Compound  Space group  System  Method  Result
CdInSbS (11-20) surface  #160  thickness t = 6.6 Å  DFT-PBEsol  ionization energy 5.1 eV
L12 Ni3Si  -  Re_Si center, 1 out of 8  DFT-HSE06  density of states within about 0.4 eV of the Fermi level 0.334 states/eV per atom